1. monoclinic Fe₃Rh₂TeSe₁₂ in P2/m, no. 10: r2SCAN heat of formation -0.32 eV per atom
2. chalcopyrite CuGaTe₂ in I4̄2d, no. 122: HSE06 calculated minimum direct energy gap 1.33 eV, crystal density 5.83 g/cc, ΔE vs. competing phases -73 meV atom⁻¹; vs expt.: band gap 1.24 eV (300 K, p-type), density 5.99 g/cm³ (chalcopyrite)
3. hexagonal Mg₆AuAl₃ in P6₃mc, no. 186: PBEsol net magnetization 0.00 Bohr magnetons per atom
4. orthorhombic ordered In₀.₂₅Al₀.₇₅As in Pmn2₁, no. 31: r2SCAN+rVV10 average volume per atom 23.9 Å³/atom
5. ZnAl4ON4 in Cmc21: r2SCAN net magnetization 0.00 Bohr magnetons per atom
6. trigonal TlSn₂PTe₂ in P3̄m1, no. 164: r2SCAN+rVV10 average volume per atom 28.5 Å³/atom
7. tetragonal AgIn₂AsS₂ in P4̄m2, no. 115: r2SCAN bulk modulus 58 GPa
8. orthorhombic NaBa₃Nd₃Si₆O₂₀ in Ama2, no. 40: r2SCAN shear modulus G 44 GPa, Young's modulus of elasticity 114 GPa